{"formula": "interstitial H in amorphous In-Ga-Zn oxide (In:Ga:Zn = 1:2:1)", "case": "171-atom sample no. 1", "xc": "HSE06 (relaxed in HSE06) + transition-state theory with r2SCAN prefactors", "remark": "a learned potential made the glass; the activation energy is too high, to judge by measurements", "log₁₀(D₀ / cm² s⁻¹) for charge state +1, 100–400 °C": -0.8}